gaseous BCl⁺, doublet, cation of: boron monochloride | ωB97X-D3(BJ) | internuclear separation R(B–Cl) 1.598 Å